a collision-limit estimate on ωB97M-V//PBE0-D3(BJ) predicts that the gas-phase reaction TaCl5(OH2) → TaCl5 + H2O (remark: not checked against measurements) has an upper bound on log10(k∞/s⁻¹) at 200 °C of 8.6, an upper bound on log10(k∞/s⁻¹) at 300 °C of 9.9 and an upper bound on log10(k∞/s⁻¹) at 400 °C of 10.8.
a collision-limit estimate on CCSD(T)//PBE0-D3(BJ) predicts that the gas-phase reaction GaH2(NEt2) → GaH(NEt2) + H (remark: not checked against measurements) has an upper bound on log10(k∞/s⁻¹) at 200 °C of -21.3, an upper bound on log10(k∞/s⁻¹) at 300 °C of -14.6 and an upper bound on log10(k∞/s⁻¹) at 400 °C of -9.9.